Computed values

PdAs3 (space group Im-3)
functional: r2SCAN
B0: 97 GPa

tin(II) phosphite (space group P-1)
functional: r2SCAN
magnetization M: 0.0 μB per atom

HfGeS (space group P4/nmm)
functional: r2SCAN+rVV10
density: 9.11 g/cm3
energy relative to competing phases: -63 meV per atom
cohesive energy (E_coh): 5.84 eV/atom
total DOS at the Fermi energy: 0.13 per eV per atom
expt.: density = 9.09 g/cm³ (tetragonal, X-ray density)

potassium dihydrogen vanadate (space group P21)
functional: r2SCAN
atomic volume: 14 Å^3/atom

Sc2Co3Ga(11-22) surface (space group P-3m1)
functional: r2SCAN
surface energy: 1.8 J m⁻²

Zr5Sn3 (space group P63/mcm)
functional: r2SCAN
magnetization M: 0.0 μB per atom

ordered In0.5Al0.5N (space group Pmc21)
functional: r2SCAN+rVV10
density: 5.56 g/cm3
energy relative to competing phases: 36 meV per atom
cohesive energy (E_coh): 4.87 eV/atom

Ta2Mo3O14 (space group R-3m)
functional: r2SCAN+rVV10
density: 5.13 g/cm3
cohesive energy (E_coh): 6.35 eV/atom